DFT results

(100)-oriented CoCuNi surface [P4/nmm], 3.7 Å thin film
functional: SCAN+rVV10
remark: doubtful: it includes the strain energy of another functional's geometry
surface energy γ: 2.51 J/m²

(11-20)-oriented ordered Hf0.5Zr0.5As0.5P0.5 surface [R3m], 7.3 Å thin film
functional: PBEsol
surface energy γ: 1.93 J/m²